Calculated properties

Task: estimate the r2SCAN meta-GGA result for a neutral Pd vacancy (4-fold site) in Pd5CuSe8 in I-4m2 (28-atom cell, from the pure elements).
Answer: formation energy 0.60 eV

Task: estimate the mBEEF result for Zr substituting for Cu in 2H-CuAlO2 in P63/mmc (1 in 8) (remark: doubtful: the moment doesn't fit the electron count, so bands are partly filled on this k-mesh).
Answer: calculated widest gap near the Fermi level 0.219 eV and calculated gap between filled and empty levels 0.000 eV

Q: What does PET-MAD-S 1.6 (machine-learned potential) give for SrZrPt2 in P4/mmm?
A: The formation energy is -1.01 eV per atom.

Task: estimate the HISS result for a neutral gallium-on-chromium antisite defect (Ga_Cr) in CrGaAl2 in I4/mmm (32 atoms per supercell).
Answer: density of states within about 0.4 eV of the Fermi level 0.247 states/eV per atom, spin polarisation near the Fermi level 2.01 %, net spin moment of the cell 3.737 μB and largest spin moment on one atom 3.568 μB

Q: What does r2SCAN meta-GGA give for N substituting for C in TiMnGaC in P-6m2 (1 in 8)?
A: The lattice constant a is 3.022 Å, the lattice constant c is 12.73 Å, the mean distance from the doped site to its 6 nearest neighbours is 2.060 Å and the change in volume per atom is 2.061 %.

Task: estimate the rVV10 result for Hf3TaS2Te5Se in Pm.
Answer: density of states within about 0.4 eV of the Fermi level 0.409 states/eV per atom

Q: What does r2SCAN+SOC give for the (110) surface of Ti4TaRu in C2/m (11.6 Å film)?
A: The work function is 3.42 eV.

Task: estimate the mBEEF result for a (100) slab of HfFeGe in I4/mmm (film thickness 5.6 Å).
Answer: density of states within about 0.2 eV of the Fermi level 0.512 states/eV per atom, spin polarisation near the Fermi level -15.36 % and largest spin moment on one atom 2.395 μB

Q: What does HISS give for RaGaAs in P3m1?
A: The calculated smallest direct gap is 1.005 eV and the hole mass (harmonic mean over directions) is 0.241 m_e.

Q: What does DFT (PBEsol) give for a (11-20) slab of Fe2Co2Ni in R3m (film thickness 6.2 Å)?
A: The work function is 4.41 eV.

Task: estimate the DFT (PBEsol) result for a (010) slab of YSbS3 in P2_1/m (film thickness 8.1 Å).
Answer: ionization energy 5.39 eV

Task: estimate the r2SCAN+SOC result for the (11-20) surface of Zr2TaC2N in P3m1 (6.5 Å film).
Answer: density of states within about 0.2 eV of the Fermi level 0.404 states/eV per atom

Q: What does r2SCAN meta-GGA give for a molybdenum atom occupying a manganese lattice site (Mo_Mn) in MnAg3Se4 in I-42m (1 in every 4 substituted)?
A: The substitution energy is -0.32 eV.

Task: estimate the DFT (PBEsol) result for RuNi3Si8 in Fmmm.
Answer: density of states within about 0.4 eV of the Fermi level 0.229 states/eV per atom

Q: What does DFT (PBEsol) give for a (110) slab of SrYAgSSe2 in Cmcm (film thickness 3.9 Å)?
A: The ionization energy is 4.84 eV.

Task: estimate the r2SCAN+rVV10 result for PbBi2S4 in R-3m.
Answer: calculated widest gap near the Fermi level 1.069 eV and calculated gap between filled and empty levels 1.069 eV

Q: What does r2SCAN+D3(BJ) give for a calcium atom occupying a magnesium lattice site (Ca_Mg) in MgRhSb in F-43m (1 in every 8 substituted)?
A: The substitution energy is -0.24 eV.

Q: What does r2SCAN meta-GGA give for a (11-20) slab of CaHgO2 in R-3m (film thickness 3.6 Å)?
A: The calculated band gap is 3.46 eV.

Task: estimate the DFT-LDA result for the (111) surface of CaTl3 in Pm-3m (11.0 Å film).
Answer: work function 3.85 eV

Task: estimate the PBEsol+DMFT result for a (110) slab of Rh3NiGa2 in P4/mmm (film thickness 4.2 Å).
Answer: largest lasting moment of a d shell in the paramagnet 0.526 μB, largest instantaneous moment of a d shell 1.214 μB and mass enhancement of the quasiparticles 1.751

Q: What does optB88-vdW give for a (010) slab of TaNb3Mo in P-1 (film thickness 10.3 Å) (remark: doubtful: it includes the strain energy of another functional's geometry)?
A: The surface energy is 2.58 J/m².

Task: estimate the HSE06 hybrid DFT result for Cs2MgSi in Cmcm.
Answer: lattice constant a 11.76 Å, lattice constant b 8.613 Å, lattice constant c 6.711 Å, density 3.109 g/cm³, mean distance to the nearest neighbour 3.261 Å and mean distance from Si to its 2 nearest neighbours 2.582 Å

Task: estimate the vdW-DF result for Zr6RhAl2 in P-62m.
Answer: density of states within about 0.4 eV of the Fermi level 1.042 states/eV per atom

Q: What does HSE06 hybrid DFT give for a (100) slab of TaPd2 in Immm (film thickness 4.3 Å) (remark: doubtful: it includes the strain energy of another functional's geometry)?
A: The surface energy is 2.29 J/m².

Q: What does HSE06 hybrid DFT give for a nitrogen atom occupying a sulfur lattice site (N_S) (site 5 of 5) in Cd4Zn2S5Te in P1 (1 in every 10 substituted) (remark: doubtful)?
A: The calculated widest gap near the Fermi level is 1.025 eV.

Q: What does r2SCAN meta-GGA give for LaSc5Rh4 in P4/mmm (remark: doubtful)?
A: The density of states within about 0.2 eV of the Fermi level is 0.578 states/eV per atom.

Q: What does r2SCAN meta-GGA give for a neutral Pd vacancy (4-fold site) in Y2Pd3AgAl4 in P-4m2 (30-atom cell)?
A: The mean outward shift of the defect site's first shell of neighbours is -0.046 Å and the largest shift of a host atom is 0.078 Å.

Q: What does AM05 give for a gold atom occupying a magnesium lattice site (Au_Mg) in MgTi4InC2 in P-6m2 (1 in every 4 substituted) (remark: doubtful: it includes the strain energy of another functional's geometry)?
A: The substitution energy is -0.98 eV.

Q: What does r2SCAN meta-GGA give for Rh substituting for In in InN in F-43m (1 in 16) (remark: doubtful: it includes the strain energy of another functional's geometry)?
A: The substitution energy is 3.45 eV.

Task: estimate the r2SCAN meta-GGA result for Co4Ni in I4/m.
Answer: magnetic moment 1.57 μB per atom

Q: What does DFT (PBEsol) give for a carbon atom occupying an oxygen lattice site (C_O) (site 1 of 2) in ScAlO3 perovskite in Pnma (4.17% C doping)?
A: The net spin moment of the cell is 2 μB and the largest spin moment on one atom is 0.981 μB.

Q: What does r2SCAN meta-GGA give for a neutral vacancy on the palladium sublattice (V_Pd) (site 4 of 4) in Pd9Au2Ag in P4/mmm (24 atoms per supercell)?
A: The density of states within about 0.4 eV of the Fermi level is 1.147 states/eV per atom.